[GAM] orthorhombic PdAg2 (Pnma, #62), (100) surface, 11.5 Å film: density of states within about 0.2 eV of the Fermi level = 0.284 states/eV per atom
[HSE] rhombohedral AgCu8 (R-3, #148), (10-11) surface, 15.1 Å film: density of states within about 0.2 eV of the Fermi level = 0.224 states/eV per atom
[BEEF-vdW] trigonal Mg3RhCu2 (P-3m1, #164), (10-10) surface, 7.6 Å film: density of states within about 0.2 eV of the Fermi level = 0.376 states/eV per atom
[GGA-PBEsol] tetragonal ZrNiSi (I4/mmm, #139), (100) surface, 11.1 Å film: density of states within about 0.2 eV of the Fermi level = 0.787 states/eV per atom
[TM] La2PtSi2 (C2/m), (010) surface, 4.3 Å film: density of states within about 0.2 eV of the Fermi level = 0.762 states/eV per atom
[GGA-PBEsol] MgTiAu4, (010) film, about 9 Å thick ({001} on the underlying tetragonal axes), with Hg for the outermost Au: density of states within about 0.2 eV of the Fermi level = 0.802 states/eV per atom
[r2SCAN+SOC] tetragonal Au4Al (I4/m, #87), (001) surface, 9.5 Å film: density of states within about 0.2 eV of the Fermi level = 0.340 states/eV per atom
[r2SCAN+SOC] HfTiMoCu (P4mm), (110) surface, 6.9 Å film: density of states within about 0.2 eV of the Fermi level = 0.972 states/eV per atom
[rVV10] monoclinic AgBrCl (Cm, #8), sheet, 1 layer: density of states within about 0.2 eV of the Fermi level = 1.066 states/eV per atom
[optB88-vdW] Zr2FeSi2 (P4/mbm), (100) surface, 9.2 Å film: density of states within about 0.2 eV of the Fermi level = 0.721 states/eV per atom
[r²SCAN] CuPtSb (Cmce), (001) surface, 6.4 Å film: density of states within about 0.2 eV of the Fermi level = 0.450 states/eV per atom
[MVS] orthorhombic W3MoC4 (Imm2, #44), (100) surface, 7.2 Å film (remark: doubtful): density of states within about 0.2 eV of the Fermi level = 0.336 states/eV per atom
[r2SCAN+SOC] tetragonal Ta8Zn (I4/mmm, #139): density of states within about 0.2 eV of the Fermi level = 0.881 states/eV per atom
[GGA-PBEsol] tetragonal SrRhNiSb2 (P4/nmm, #129), (100) surface, 6.7 Å film: density of states within about 0.2 eV of the Fermi level = 0.616 states/eV per atom
[HISS] orthorhombic Fe2Pt3Al (Cmmm, #65), (010) surface, 5.8 Å film: density of states within about 0.2 eV of the Fermi level = 0.240 states/eV per atom, spin polarisation near the Fermi level = -29.13 %, largest spin moment on one atom = 3.550 μB
[LDA] YRhPO (P4/nmm): density of states within about 0.2 eV of the Fermi level = 0.509 states/eV per atom